Computed values

hydroxylated monoclinic HfO2(-111), with 2.3 terminal OH and 2.3 bridging OH per nm², reaction RuCp2 → Ru(C5H5)* + C5H5* (RuCp2 = bis(cyclopentadienyl)ruthenium), 1.31 nm² cell
functional: r2SCAN+rVV10
remark: this method missed its lab check on barriers
transition-state energy referenced to the reactants at infinite separation: 1.14 eV

amorphous SiO2 with 4.1 OH per nm², tricarbonyl(trimethylenemethane)ruthenium adsorbed on a full inhibitor layer of phenol (bound by phenol + OH* → C6H5O* + H2O; 4.1 per nm²), less one molecule per cell,, 1.45 nm² cell
functional: transition-state theory on optB88-vdW//r2SCAN+rVV10
remark: not checked against measurements; one patch of a glass that a learned potential made; the slab has a lower form; with estimated vibrations
Arrhenius activation energy for molecular desorption (250 °C): 0.69 eV
log10 of the molecular desorption rate constant in s⁻¹ at 150 °C: 9.3
log10 of the molecular desorption rate constant in s⁻¹ at 250 °C: 10.9
log10 of the molecular desorption rate constant in s⁻¹ at 350 °C: 11.9

clean Ru(0001) surface, reaction Ru(EtCp)2 → C14H17Ru* + H* (by C-H scission; Ru(EtCp)2 = bis(ethylcyclopentadienyl)ruthenium) at a full inhibitor layer of (dimethylamino)dimethyl(octyl)silane (bound by SiMe2(nOct)(NMe2) → SiC12H28N* + ½ H2; 1.9 per nm²), less one molecule per cell,, cell footprint 1.57 nm², gas pressure set to 10 Pa
functional: transition-state theory on r2SCAN+rVV10
remark: not checked against measurements; assumes that the H is carried off; the reference layer relaxed to a lower form; with estimated vibrations
log₁₀ of the net reaction rate per surface site (s⁻¹) at 150 °C, side reactions ignored: 4.0
log₁₀ of the net reaction rate per surface site (s⁻¹) at 250 °C, side reactions ignored: 3.8
log₁₀ of the net reaction rate per surface site (s⁻¹) at 350 °C, side reactions ignored: 3.2

clean (100)-oriented TiN surface, reaction SiMe2(nOct)(NMe2) → C12H28NSi* + H* (by C-H scission, on the surface's metal atoms; SiMe2(nOct)(NMe2) = (dimethylamino)dimethyl(octyl)silane), simulation cell cross-section 1.78 nm²
functional: rev-vdW-DF2//r2SCAN+rVV10
remark: not checked against measurements
reaction energy from the separated reactants to the adsorbed products: -0.63 eV

β-Si3N4(0001) with 6.0 Cl and 6.0 NH per nm², reaction Cl* + Hf(NMe2)4 → NMe2* + HfCl(NMe2)3 (Hf(NMe2)4 = tetrakis(dimethylamido)hafnium), 1.50 nm² cell
functional: ωB97M-V//r2SCAN+rVV10
remark: r2SCAN+rVV10 missed its lab check on barriers
transition-state energy relative to the adsorbed state: 1.94 eV
transition-state energy referenced to the reactants at infinite separation: 1.25 eV

amorphous Al2O3 with 7.2 OH per nm², reaction O-H* + MoO2(acac)2 → O-MoO2(acac)* + Hacac (MoO2(acac)2 = bis(acetylacetonato)dioxomolybdenum) at a full inhibitor layer of bis(dimethylamino)dimethylsilane (bound by SiMe2(NMe2)2 + H* → SiC4H12N* + C2H7N; 1.8 per nm²), less one molecule per cell,, 1.11 nm² cell, gas at 10 Pa
functional: transition-state theory on rev-vdW-DF2//r2SCAN+rVV10
remark: not checked against measurements; one patch of a glass that a learned potential made; the slab has a lower form; with estimated vibrations
Arrhenius-form activation energy for release of the gaseous product from the surface at 250 °C: 0.62 eV
log10 of the first-order rate constant for desorption of the gaseous product in s⁻¹ at 250 °C: 12.0

clean Cu(111) surface, reaction HfI4 → HfI3* + I* at a full inhibitor layer of butylphosphonic acid (bound by BuPO3H2 → PC4H10O3* + ½ H2; 5.4 per nm²), less one molecule per cell,, cell footprint 1.48 nm², gas pressure set to 10 Pa
functional: transition-state theory on rev-vdW-DF2//r2SCAN+rVV10
remark: not checked against measurements; a lower path may exist; from a constrained structure, not a true saddle; the inhibitors move aside, over an unknown barrier; the reference layer relaxed to a lower form; the top may be a constrained point on the way into the layer; with estimated vibrations
log10 of the surface reaction rate constant relative to the adsorbed state, k in s⁻¹, T = 250 °C: -12.6

Si(110) at 1 ML H coverage (one H on every top-layer Si), reaction Ru(dmbd)(CO)3 → Ru(dmbd)(CO)2* + CO (Ru(dmbd)(CO)3 = tricarbonyl(2,3-dimethylbutadiene)ruthenium), simulation cell cross-section 1.25 nm²
functional: HSE06-D3(BJ)//r2SCAN+rVV10
remark: not checked against measurements
reaction energy from the separated reactants to the adsorbed products: 0.51 eV
overall energy change of reaction from isolated reactants to isolated products: 0.68 eV
energy cost of desorbing the volatile by-product: 0.17 eV

wurtzite-type CoO(0001) surface with a bridging OH coverage of 5.7 nm⁻² (model of the native oxide of Co), reaction Ru(EtCp)2 → C14H17Ru* + H* (by C-H scission, and then H2O leaves to the gas; Ru(EtCp)2 = bis(ethylcyclopentadienyl)ruthenium) at a full inhibitor layer of 3-hexyne (bound by hexyne + H* → C6H11*; 2.8 per nm²), cell footprint 1.40 nm², gas pressure set to 10 Pa
functional: transition-state theory on r2SCAN+rVV10
remark: not checked against measurements; from a constrained structure, not a true saddle; the highest top is that of the by-product's leaving; the true top may be higher; with estimated vibrations
Arrhenius activation energy of the reaction from the adsorbed state at 250 °C: 2.68 eV
log10(A / s⁻¹) for the reaction from the adsorbed state at 250 °C: 13.2
log10 of the surface reaction rate constant relative to the adsorbed state, k in s⁻¹, T = 250 °C: -12.6
log10 γ (γ = reaction probability per collision) at 250 °C: -25.6

amorphous Si2N2O with 1.7 NH2, 3.4 OH and 3.4 NH per nm², reaction N-H* + Ru(PhEt)(Et-chd) → N-Ru(PhEt)(Et-chd·H)* (Ru(PhEt)(Et-chd) = (1-ethyl-1,4-cyclohexadiene)(ethylbenzene)ruthenium), 1.18 nm² cell
functional: optB88-vdW//r2SCAN+rVV10
remark: not checked against measurements; its edge-sharing tetrahedra may be unusually reactive; one patch of a glass that a learned potential made; the slab has a lower form
reaction energy from the separated reactants to the adsorbed products: 0.04 eV

(2×1)-O/Mo(110) with 1/2 ML of O at 3-fold sites, reaction [C4H9S]* + Ru(EtCp)2 → EtCp* + [C4H9S]Ru(EtCp) (Ru(EtCp)2 = bis(ethylcyclopentadienyl)ruthenium) at a full inhibitor layer of butanethiol (bound by BuSH → C4H9S* + ½ H2; 5.0 per nm²), less one molecule per cell,, cell footprint 1.82 nm², gas pressure set to 10 Pa
functional: transition-state theory on r2SCAN+rVV10
remark: not checked against measurements; a higher saddle may lie on the way; from a constrained structure, not a true saddle; the reference layer relaxed to a lower form; with estimated vibrations
log₁₀ of the net reaction rate per surface site (s⁻¹) at 150 °C, side reactions ignored: -36.0
log₁₀ of the net reaction rate per surface site (s⁻¹) at 250 °C, side reactions ignored: -28.5
log₁₀ of the net reaction rate per surface site (s⁻¹) at 350 °C, side reactions ignored: -23.7

clean W(110) surface, tetrakis(dimethylamido)zirconium adsorbed on a full inhibitor layer of aniline (bound by aniline → C6H6N* + ½ H2; 2.7 per nm²), less one molecule per cell,, simulation cell cross-section 1.48 nm²
functional: transition-state theory on rev-vdW-DF2//r2SCAN+rVV10
remark: not checked against measurements; its electronic state is in doubt; with estimated vibrations
Arrhenius activation energy for molecular desorption (250 °C): 0.75 eV
log10 of the molecular desorption rate constant in s⁻¹ at 150 °C: 10.1
log10 of the molecular desorption rate constant in s⁻¹ at 250 °C: 11.8
log10 of the molecular desorption rate constant in s⁻¹ at 350 °C: 12.9

distorted cubic TaN(100), bare, reaction [C2H5O]* + Hf(NMe2)4 → NMe2* + [C2H5O]Hf(NMe2)3 (Hf(NMe2)4 = tetrakis(dimethylamido)hafnium) at a full inhibitor layer of ethanol (bound by EtOH → C2H5O* + ½ H2; 7.8 per nm²), less one molecule per cell,, simulation cell cross-section 1.54 nm²
functional: r2SCAN+rVV10
remark: not checked against measurements; a structure isn't fully relaxed; from a constrained structure, not a true saddle; its electronic state is in doubt; the ideal slab's distortion is peculiar to this cell
transition-state energy relative to the adsorbed state: 4.76 eV